Calculated properties

Calculations on CaPdAs₂ [P2₁/m, no. 11] with optB88-vdW yield a DOS within ~0.4 eV of E_F of 0.350 states/eV per atom. Calculations on V2RhC [P63/mmc] with r2SCAN+SOC yield a DOS within ~0.4 eV of E_F of 0.724 states/eV per atom. With r2SCAN, we obtain for a neutral Mo vacancy (site 1 of 2) in Mo₂Ru₃Co₃ [Amm2, no. 38] (32-atom simulation cell) a DOS within ~0.4 eV of E_F of 1.014 states/eV per atom. With AM05, we obtain for a neutral Y interstitial in Y3Pd12Bi [P4/mmm] (32-atom cell) a DOS within ~0.4 eV of E_F of 0.317 states/eV per atom. With HSE06+D3(BJ), we obtain for a substitutional Sc impurity at the Ta site (4-fold site) in Ta₂W₂S₇Te [P1, no. 1] (site fraction 1/4) a DOS within ~0.4 eV of E_F of 0.306 states/eV per atom. Calculations on a neutral Sn vacancy (4-fold site) in Ba2Mg4Sn3Ge [P-4m2] (30-atom cell) with PBEsol yield a DOS within ~0.4 eV of E_F of 0.299 states/eV per atom. With optPBE-vdW, we obtain for Pb substituting for Ge (site 1 of 2) in La8Ge5Te [I-4] (1 in 10) a DOS within ~0.4 eV of E_F of 0.773 states/eV per atom. Calculations on a neutral Ta-on-Mo antisite in TaNbMoP3 [Amm2] (30-atom cell) with PBEsol yield a DOS within ~0.4 eV of E_F of 0.299 states/eV per atom. Calculations on Ga₅N₄As [R3m, no. 160] with SOGGA yield a DOS within ~0.4 eV of E_F of 0.115 states/eV per atom. With BEEF-vdW, we obtain for Fe₄Pd₃Ni [I4/mmm, no. 139] a DOS within ~0.4 eV of E_F of 0.726 states/eV per atom, a near-E_F spin polarization of -58.55 % and a maximum atom-resolved spin moment of 2.845 Bohr magnetons. With PBEsol, we obtain for a substitutional Ge impurity at the As site in Nb₃AsTe₃ [P6₃/m, no. 176] (site fraction 1/6) a DOS within ~0.4 eV of E_F of 0.425 states/eV per atom. With r2SCAN, we obtain for Ti5WZn2 [I4/mmm] a DOS within ~0.4 eV of E_F of 1.209 states/eV per atom. Calculations on a neutral Sc self-interstitial in Sc₅GeSe₅ [P-1, no. 2] (33-atom simulation cell) with HSEsol yield a DOS within ~0.4 eV of E_F of 0.284 states/eV per atom. Calculations on Hf₃Mn₂Ir [P4/mmm, no. 123] with PBEsol yield a DOS within ~0.4 eV of E_F of 0.806 states/eV per atom, a near-E_F spin polarization of -24.53 % and a maximum atom-resolved spin moment of 0.375 Bohr magnetons. Calculations on a substitutional Hf impurity at the Zr site in ZrPtPd₂ [P4/mmm, no. 123] (site fraction 1/8) with r2SCAN+SOC (remark: doubtful: the average over energy may be far from the value at the Fermi level itself, and can even change the other way) yield a DOS within ~0.4 eV of E_F of 0.439 states/eV per atom. Calculations on a neutral Ta-on-Si antisite in Ta3Si2 [P4/mbm] (30-atom cell) with LDA yield a DOS within ~0.4 eV of E_F of 0.524 states/eV per atom. Calculations on a neutral Au vacancy in Ti3AuC [Cmcm] (30-atom cell) with r2SCAN+SOC yield a DOS within ~0.4 eV of E_F of 0.720 states/eV per atom. Calculations on a substitutional Li impurity at the Pd site in FeCoPd₂P₂ [P-4m2, no. 115] (site fraction 1/8) with r2SCAN-L yield a DOS within ~0.4 eV of E_F of 0.558 states/eV per atom. Calculations on ZnCu [Fd-3m, no. 227] with r2SCAN yield a DOS within ~0.4 eV of E_F of 0.261 states/eV per atom. With PBEsol, we obtain for a substitutional Ni impurity at the Pt site (next to 4 Mo and 8 Pt) in MoPt₃ [Pmmm, no. 47] (16.7% Ni substitution) a DOS within ~0.4 eV of E_F of 0.840 states/eV per atom. With r2SCAN, we obtain for a neutral Sr vacancy in Sr₂RhCoSi₂ [P-4m2, no. 115] (24-atom simulation cell) a DOS within ~0.4 eV of E_F of 0.530 states/eV per atom. With HSE06, we obtain for a substitutional W impurity at the Y site in Ca₃LaY₃Te₈ [R-3m, no. 166] (site fraction 1/6) a DOS within ~0.4 eV of E_F of 0.281 states/eV per atom. With PBEsol, we obtain for O substituting for P in AgCu5P [P4/mmm] (1 in 4) a DOS within ~0.4 eV of E_F of 0.350 states/eV per atom. With HSE06, we obtain for a neutral P vacancy in BaPdCu5P2 [P4/mmm] (36-atom cell) a DOS within ~0.4 eV of E_F of 0.200 states/eV per atom. With rev-vdW-DF2, we obtain for a neutral W vacancy (site 2 of 2) in Ta4W3Mo [Pmmm] (32-atom cell) (remark: doubtful: the average over energy may be far from the value at the Fermi level itself, and can even change the other way) a DOS within ~0.4 eV of E_F of 0.847 states/eV per atom. Calculations on L12 FePd₃ with PBEsol+SOC yield a DOS within ~0.4 eV of E_F of 1.042 states/eV per atom, a maximum atom-resolved spin moment of 3.245 Bohr magnetons and a maximum absolute local orbital moment of 0.074 Bohr magnetons. Experimentally, it has an ordered moment of 2.72 μB (Cu3Au type, for Fe, ordered state). Calculations on ordered Sr₄Te₁.₅Se₁.₅ [C2/m, no. 12] with SOGGA11 yield a DOS within ~0.4 eV of E_F of 0.304 states/eV per atom. With HSE06, we obtain for MnFe6Ga6 [Immm] a DOS within ~0.4 eV of E_F of 0.276 states/eV per atom, a near-E_F spin polarization of -40.49 % and a maximum atom-resolved spin moment of 4.081 Bohr magnetons. Calculations on a neutral Mo-on-Pt antisite (next to 4 Mg and 8 Pt) in MgMoPt6 [P4/mmm] (32-atom cell) with HSE06 yield a DOS within ~0.4 eV of E_F of 0.543 states/eV per atom. With HISS, we obtain for a neutral Al-on-Ga antisite defect in CrGaAl₂ [I4/mmm, no. 139] (32-atom simulation cell) a DOS within ~0.4 eV of E_F of 0.212 states/eV per atom, a net spin magnetisation per cell of 0.040 Bohr magnetons and a maximum atom-resolved spin moment of 3.538 Bohr magnetons. Calculations on a substitutional Bi impurity at the Si site in Pd₁₃Si₂ [P-1, no. 2] (site fraction 1/4) with vdW-DF2 yield a DOS within ~0.4 eV of E_F of 0.884 states/eV per atom. With LDA, we obtain for Sb₂AsTeSe [C2/m, no. 12] a DOS within ~0.4 eV of E_F of 0.210 states/eV per atom.